{"formula": "bixbyite scandia", "case": "complex formed by Zr substituting for Sc and N substituting for O, charge state -2, C1 symmetry", "xc": "PBEsol at r²SCAN's lattice", "interatomic distance d_N–Sc from the defect N, averaged over 3 adjacent Sc atoms [Å]": 2.091}